First-principles data

initially bare tetragonal SrTiO3(001), TiO2-ended, after replacing 7.4 O per nm² by S (1.21 nm² surface cell) was studied in r2SCAN+rVV10 (remark: a rebuilt layer, which a real surface needn't reach; from a provisional projection), where its mean ICOHP of the intact back bonds to O before the modification (surface Sr bonded to 1 S of the added atoms) equals -0.57 eV and its mean ICOHP of the intact back bonds to O after the modification (surface Sr bonded to 1 S of the added atoms) equals -0.58 eV.